Simulation summary

With r2SCAN, we obtain for F8In3Pa [Pm-3m] a mean Bader basin volume (In) of 28.4 Å³, a mean Bader basin volume (Pa) of 15.0 Å³ and a mean Bader basin volume (F) of 15.3 Å³.

With r2SCAN, we obtain for RhPt5In2 [Pbam] a mean Bader basin volume (Rh) of 15.2 Å³, a mean Bader basin volume (Pt) of 17.4 Å³ and a mean Bader basin volume (In) of 12.8 Å³.

With r2SCAN, we obtain for HfTa4Zr [F-43m] a mean Bader basin volume (Hf) of 16.9 Å³, a mean Bader basin volume (Zr) of 16.3 Å³ and a mean Bader basin volume (Ta) of 21.8 Å³.

Calculations on Br4Cs [P2_1/c] with r2SCAN+rVV10 yield a mean Bader basin volume (Cs) of 36.8 Å³ and a mean Bader basin volume (Br) of 35.6 Å³.

With r2SCAN, we obtain for CoZn4Zr [Pmma] a mean Bader basin volume (Zr) of 15.4 Å³, a mean Bader basin volume (Co) of 14.2 Å³ and a mean Bader basin volume (Zn) of 14.9 Å³.

With r2SCAN, we obtain for La3Sn2Ge2 [Immm] a mean Bader basin volume (La) of 25.7 Å³, a mean Bader basin volume (Sn) of 34.9 Å³ and a mean Bader basin volume (Ge) of 26.7 Å³.

Calculations on O8PdSn2Sr2 [C2/m] with r2SCAN yield a mean Bader basin volume (Sr) of 18.0 Å³, a mean Bader basin volume (Pd) of 11.1 Å³, a mean Bader basin volume (Sn) of 10.4 Å³ and a mean Bader basin volume (O) of 15.1 Å³.

Calculations on β-GeO8P2Sr with r2SCAN yield a mean Bader basin volume (Sr) of 17.5 Å³, a mean Bader basin volume (Ge) of 5.7 Å³, a mean Bader basin volume (P) of 2.8 Å³ and a mean Bader basin volume (O) of 14.6 Å³.

Calculations on AgAsCdO4 [Fdd2] with r2SCAN yield a mean Bader basin volume (Ag) of 18.9 Å³, a mean Bader basin volume (Cd) of 14.6 Å³, a mean Bader basin volume (As) of 7.7 Å³ and a mean Bader basin volume (O) of 13.6 Å³.

Calculations on BaMn2S5Y [P4/mmm] with r2SCAN yield a mean Bader basin volume (Ba) of 27.4 Å³, a mean Bader basin volume (Y) of 14.6 Å³, a mean Bader basin volume (Mn) of 11.5 Å³ and a mean Bader basin volume (S) of 26.8 Å³.

With r2SCAN, we obtain for GaIr2MgSr2 [Ibam] a mean Bader basin volume (Sr) of 20.6 Å³, a mean Bader basin volume (Mg) of 6.3 Å³, a mean Bader basin volume (Ir) of 38.0 Å³ and a mean Bader basin volume (Ga) of 14.7 Å³.

Calculations on Zn2As2O7 (zinc pyroarsenate) [C2/c] with r2SCAN yield a mean Bader basin volume (Zn) of 9.7 Å³, a mean Bader basin volume (As) of 7.5 Å³ and a mean Bader basin volume (O) of 14.5 Å³.

Calculations on O8PbPuV2 [C2/m] with r2SCAN+U yield a mean Bader basin volume (Pb) of 22.2 Å³, a mean Bader basin volume (Pu) of 16.5 Å³, a mean Bader basin volume (V) of 7.7 Å³ and a mean Bader basin volume (O) of 17.3 Å³.

With r2SCAN, we obtain for V4GaSiN2 [P-6m2] a mean Bader basin volume (V) of 9.4 Å³, a mean Bader basin volume (Ga) of 17.4 Å³, a mean Bader basin volume (Si) of 16.9 Å³ and a mean Bader basin volume (N) of 9.7 Å³.

With r2SCAN, we obtain for O7Pt2Sr2 [Fd-3m] a mean Bader basin volume (Sr) of 15.3 Å³, a mean Bader basin volume (Pt) of 12.5 Å³ and a mean Bader basin volume (O) of 12.6 Å³.

Calculations on O4STe [C2/c] with r2SCAN+rVV10 yield a mean Bader basin volume (Te) of 19.2 Å³, a mean Bader basin volume (S) of 13.5 Å³ and a mean Bader basin volume (O) of 17.3 Å³.